DFT results

compound  space group  system  theory  defect formation enthalpy ΔHf [eV]
MgNb2Ir3  P4/mmm, #123  neutral niobium-on-magnesium antisite, 24 atoms per supercell, pure elements as reference  r²SCAN+SOC  -0.33